| Crystal | Space group | Case | Theory | Remark | Bader charge of Fe (at the transition state) [e] | Magnetic moment of Fe (at the transition state) [μB] | Relaxation volume (at the transition state) [Å³] | Shortest Fe-Ti distance (at the transition state) [Å] | Shortest Fe-Si distance (at the transition state) [Å] |
|---|---|---|---|---|---|---|---|---|---|
| TiSi2 | Cmcm | Fe migration by the interstitial mechanism, axes a < c < b | r2SCAN | a structure wasn't relaxed in its final electronic state | -1.32 | 0 | 20.4 | 2.02 | 2.09 |